Computed values

DFT (r2SCAN) run on Na2Pb3ZrS6 in C2/m finished: hole effective mass at 3° from [101] = 0.23 mₑ, hole mass along the b-axis = 0.55 mₑ, hole effective mass at 3° from [10−1] = 0.56 mₑ
DFT (r2SCAN) run on Al2TeO6 in P321 finished: basal-plane hole effective mass = 9.5 mₑ, effective hole mass along the crystallographic c axis = 2.9 mₑ
DFT (r2SCAN) run on Na2CrVSe4 in P2/m finished: hole mass along the b-axis = 1.6 mₑ, mh* (6° from a) = 1.7 mₑ, hole effective mass at 6° from the normal to the ab plane = 3.5 mₑ
r²SCAN+rVV10 run on KH2ICl8 in P-1 finished: hole effective mass mh* at 2° from [001] = 0.71 mₑ, hole effective mass at 11° from [1−10] = 3.5 mₑ, hole effective mass at 23° from [110] = 9.1 mₑ
r²SCAN+U run on Zn2MnV3O8 in C2/m finished: hole effective mass mh* at 7° from [001] = 2.0 mₑ, hole mass along the b-axis = 2.0 mₑ, mh* (7° from a*) = 12 mₑ
r²SCAN+rVV10 run on C6H7N5O4S in P-1 finished: hole effective mass at 11° from [110] = 25 mₑ
DFT (r2SCAN) run on Na2Cu(AsO4)(CO3) in P2_1/m finished: hole effective mass at 14° from [101] = 44 mₑ
r²SCAN+U run on Mn2WO5 in C2/c finished: hole effective mass at 12° from [101] = 2.1 mₑ, hole effective mass at 12° from [10−1] = 2.9 mₑ, hole mass along the b-axis = 4.1 mₑ
r²SCAN+rVV10 run on C10H13N5OS in C2 finished: mh* (3° from a) = 22 mₑ, hole mass along the b-axis = 27 mₑ
r²SCAN+rVV10 run on Cs3MgCd2Cl9 in P-3m1 finished: basal-plane hole effective mass = 2.6 mₑ, effective hole mass along the crystallographic c axis = 3.4 mₑ
r²SCAN+U run on Co2PaUO8 in I-4m2 finished: basal-plane hole effective mass = 2.5 mₑ, effective hole mass along the crystallographic c axis = 1.4 mₑ
r²SCAN+U+rVV10 run on Na2TlTiCl6 in P1 finished: mh* (18° from a*) = 2.0 mₑ, hole effective mass at 12° from [1−1−1] = 3.3 mₑ, hole effective mass at 19° from [01−1] = 13 mₑ
r²SCAN+rVV10 run on BaGd2S4 in Pnma finished: a-axis hole mass mh,a = 0.63 mₑ, effective hole mass along the crystallographic c axis = 1.8 mₑ, hole mass along the b-axis = 2.5 mₑ
DFT (r2SCAN) run on Ca2CuFeO3S in P4/nmm finished: basal-plane hole effective mass = 1.1 mₑ
DFT (r2SCAN) run on Na2AlRh2O6 in C2/m finished: mh* (8° from a*) = 14 mₑ, hole mass along the b-axis = 16 mₑ, hole effective mass mh* at 8° from [001] = 44 mₑ
DFT (r2SCAN) run on MgMn2S4 in I4_1/amd finished: basal-plane hole effective mass = 2.2 mₑ, effective hole mass along the crystallographic c axis = 0.46 mₑ